Q: What does r2SCAN meta-GGA give for the neutral V_Nb defect in Zr-Nb-Au compound Zr2NbAu [P4/mmm] (32-atom cell)?
A: The mean radial shift ⟨Δr⟩ of the defect's first neighbours (negative if inward) is -0.097 Å and the largest host-atom relaxation distance is 0.097 Å.

Q: What does r2SCAN meta-GGA give for the neutral V_B defect in AlB2-type uranium diboride (36-atom cell)?
A: The mean radial shift ⟨Δr⟩ of the defect's first neighbours (negative if inward) is 0.164 Å and the largest host-atom relaxation distance is 0.164 Å.